We ran HSE06 on a Ta–Ca defect pair (Ta_{Hf}–Ca_{Hf}) in baddeleyite-type HfO₂ (lowest-energy structure taken separately for each charge) (remark: not checked against measurements) and found that its relaxation volume ΔV_rel of the -1 charge state, Fermi energy at the valence band edge is 3.9 Å^3, its relaxation volume ΔV_rel of the -1 charge state, Fermi energy at the conduction band edge is 3.8 Å^3, its dE_f/dε_∥ ((001) biaxial strain, tension positive, charge state -1, E_F = E_VBM) is -114 meV/% and its strain derivative of the defect formation energy under uniaxial tension along [100], charge state -1, Fermi level at the VBM is -69 meV/%.

When a wurtzite-phase Al₀.₆₇Sc₀.₃₃N(0001) layer between two molybdenum (110) contacts held at the same potential (8 cation planes thick, ordered alloy with zigzag chains of the rarer cation, bcc Mo strained to fit the film, abrupt single-domain model, polarized from bottom to top, with one N vacancy in the layer of cation plane 6 from the bottom, one per 83 Å², neutral cell, planes counted from the interface that the polarization points away from) is calculated with r2SCAN+rVV10 (remark: not checked against measurements), the N(E_F) in cation plane 1 is 0.043 per eV per cation, the N(E_F) in cation plane 2 is 0.0053 per eV per cation, the N(E_F) in cation plane 3 is 0.00074 per eV per cation, the N(E_F) in cation plane 4 is 0.00015 per eV per cation, the N(E_F) in cation plane 5 is 0.00029 per eV per cation and the N(E_F) in cation plane 6 is 0.0016 per eV per cation.

We ran DD-PBE0 on HSE06 geometries on substitutional Cu (Cu_{Ge}) in diamond-cubic Ge (at the measured lattice, charge -2, spin 1/2, about Cs symmetry, nucleus: Ge with 4 Ge at 2.45 to 2.46 Å, 2.46 Å from the atom with the most spin, mean of 2 alike) (remark: probably depends on the cell's size; sensitive to the k-mesh) and found that its N↑ − N↓ in the atom's Voronoi cell is 0.028 electrons.

We ran HSE06 on r2SCAN+rVV10 geometries on Ca and Zr co-doped wurtzite GaN (16.7% and 16.7% of cation sites, respectively) (uniform switching path through layered-hexagonal, (0001) film, ε_biax = 0%, one quasirandom Ga₃₂Ca₈Zr₈N₄₈ cell) (remark: not checked against measurements) and found that its ferroelectric switching barrier is 335.5 meV per formula unit.

When a 6-layer stack of BN in Ab Bc Ab Bc Ca Bc stacking (sites lettered from the bottom, anions in capitals) is calculated with LDA (remark: not checked against measurements), the interplanar spacing across the van der Waals gap between layers 1 and 2 from the bottom is 3.226 Å, the interplanar spacing across the van der Waals gap between layers 2 and 3 from the bottom is 3.228 Å, the interplanar spacing across the van der Waals gap between layers 3 and 4 from the bottom is 3.229 Å, the interplanar spacing across the van der Waals gap between layers 4 and 5 from the bottom is 3.232 Å and the interplanar spacing across the van der Waals gap between layers 5 and 6 from the bottom is 3.226 Å.

We ran PBEsol on HSE06 geometries on a F–Mo defect pair (Fᵢ–Mo_{In}) in bixbyite In₂O₃ (charge +1, spin 1/2, on the In site with 6 O at a mean 2.19 Å, about C1 symmetry, nucleus: In with 6 O at 2.17 to 2.31 Å, 3.75 Å from the atom with the most spin) and found that its quadrupolar coupling constant C_Q of ¹¹⁵In is 174 MHz and its N↑ − N↓ in the atom's Voronoi cell is 0.008 electrons.

When a H–Hf defect pair (Hᵢ–Hf_{Y}) in cubic Y₂O₃ (#206) (charge +1, spin 1/2, on the Y site with 6 O at a mean 2.28 Å, about C1 symmetry, nucleus: H with 6 O at 2.38 to 2.59 Å and 4 Y at 2.41 to 2.49 Å, part of the defect and with the most spin) is calculated with DD-PBE0 on HSE06 geometries (remark: this charge is never the stable one), the ¹H isotropic hyperfine coupling constant is 1138 MHz, the ¹H dipolar hyperfine coupling T (A∥ = a_iso + 2T) is 1.09 MHz and the N↑ − N↓ in the atom's Voronoi cell is 0.631 electrons.

We ran r2SCAN on an In atom (bonded to 6 O; 2.52 Å from the defect) at interstitial H (charge +1; as a hydroxyl; nearest metals Zn at 2.5 Å, In at 2.5 Å, Ga at 2.7 Å, In at 2.7 Å and In at 2.9 Å) in a-In–Ga–Zn–O with cation ratio In:Ga:Zn = 2:1:1 (remark: such values missed their lab check, which had only other elements; a learned potential made the glass; includes a lasting rearrangement of the glass; the sign means little, as η is near 1) and found that its ¹¹⁵In C_Q is -199 MHz and its quadrupolar asymmetry parameter η_Q is 0.98.

We ran HISS on a Li–Al defect pair (Li_{Ga}–Al_{Ga}) in wurtzite GaN (#186) (net magnetization 3 μB (q = +1), 2 μB (q = 0)) (remark: the same atoms are lower as another defect; the spin is unsure; such values missed their lab check) and found that its PL FWHM (0 K, electron capture, initial charge +1) is 0.45 eV.

We ran rev-vdW-DF2 on an ordered monolayer of the sulfonic acid C18H38O3S (R-SO3H → RSO3* + ½ H2, R = octadecyl) on bare Pt(111) (4.28 molecules per nm², 2 per cell) (remark: not checked against measurements; includes a rearrangement of the surface) and found that its ΔE_rxn per molecule (vs uncoated surface + gas, negative if favourable) is -1.97 eV and its reaction energy per unit area relative to the uncoated surface and gas-phase molecules (negative = favorable) is -8.4 eV/nm².

When N at interstitial positions of the Σ5 (310)[001] symmetric tilt grain boundary in fcc Cu (40-site bicrystal (narrowest width 3.6 Å, GBs 12 Å apart) with one N per 0.20 nm² of GB, stretched normal to the GB plane at 0 K with the lateral cell vectors frozen) is calculated with RPBE (remark: not checked against measurements), the segregation-induced change in ideal GB tensile strength relative to the clean GB is -26.4 %.

We ran HSE06 on r2SCAN+rVV10 geometries on the 2H polytype of MoS₂ (P63/mmc) with fluorine replacing 6.25% of the sulfur (2.3×10²¹ dopant atoms per cm³) (bulk van der Waals crystal, ordered neutral dopants, lattice fixed at undoped-host r2SCAN+rVV10 values, m (Cs) site, without spin-orbit coupling) (remark: not checked against measurements; another form is close in energy, and other methods may prefer it) and found that its net magnetic moment per dopant is 1 μB, its magnetic moment of the fluorine atom is 0.05 μB and its moment carried by the atoms neighbouring fluorine is 0.96 μB.